First-principles data

According to DFT-r2SCAN, a dilute Si solute in CoPd (Cmcm) (remark: it replaces Co) has an enthalpy of solution at saturation of 1.18 eV and a volume change ΔV of 0.8 Å³ per solute atom.
At the DFT-r2SCAN level, dilute-limit Bi incorporation in Cu<sub>7</sub>Ag (Fm-3m, no. 225) (remark: it replaces Cu) shows an enthalpy of solution at saturation of 1.14 eV and a volume change ΔV of 15.8 Å³ per solute atom.
At the DFT-r2SCAN level, dilute-limit Mn incorporation in Nb<sub>4</sub>Ni<sub>2</sub>N (Fd-3m, no. 227) (remark: it replaces Ni) shows an enthalpy of solution at saturation of -0.03 eV, a volume change ΔV of 2.7 Å³ per solute atom and a magnetic moment m of the solute of 3.2 μ_B.
According to DFT-r2SCAN, dilute-limit Al incorporation in L12 CrPt<sub>3</sub> (Pm-3m, no. 221) (remark: it replaces Cr) has an enthalpy of solution at saturation of 0.14 eV and a volume change ΔV of -0.2 Å³ per solute atom.
At the DFT-r2SCAN level, a dilute Co solute in CaRuO3 (Pnma) (remark: it replaces Ru) shows an enthalpy of solution at saturation of -0.15 eV, a volume change ΔV of -0.3 Å³ per solute atom and a magnetic moment m of the solute of -2.3 μ_B.
According to DFT-r2SCAN, dilute-limit Fe incorporation in YNi<sub>2</sub>Al<sub>3</sub> (P6/mmm, no. 191) (remark: it replaces Al) has an enthalpy of solution at saturation of 0.28 eV, a volume change ΔV of -1.8 Å³ per solute atom and a magnetic moment m of the solute of 2.9 μ_B.
According to DFT-r2SCAN, dilute Ba on the Ru site (Ba<sub>Ru</sub>) in ruthenium oxide (P4<sub>2</sub>/mnm, no. 136) has an enthalpy of solution at saturation of 3.86 eV and a volume change ΔV of 20.4 Å³ per solute atom.
At the DFT-r2SCAN level, a dilute Ag solute in Ni3N (P6322) (remark: it replaces Ni) shows an enthalpy of solution at saturation of 1.51 eV and a volume change ΔV of 7.5 Å³ per solute atom.
According to DFT-r2SCAN, a dilute F solute on S's site in Ni2Ta9S6 (P-62m) has an enthalpy of solution at saturation of 1.65 eV and a volume change ΔV of -4.3 Å³ per solute atom.
At the DFT-r2SCAN level, dilute-limit Mg incorporation in hexagonal pentatitanium trisilicide (remark: it replaces Ti) shows an enthalpy of solution at saturation of 0.72 eV and a volume change ΔV of 3.1 Å³ per solute atom.
At the DFT-r2SCAN level, dilute-limit Ru incorporation in α-moly disilicide (I4/mmm, no. 139) (remark: it replaces Mo) shows an enthalpy of solution at saturation of 0.95 eV and a volume change ΔV of -2.1 Å³ per solute atom.
At the DFT-r2SCAN level, dilute-limit Cu incorporation in tantalum heminitride (P-31m, no. 162) (remark: it replaces Ta) shows an enthalpy of solution at saturation of 2.14 eV and a volume change ΔV of -1.5 Å³ per solute atom.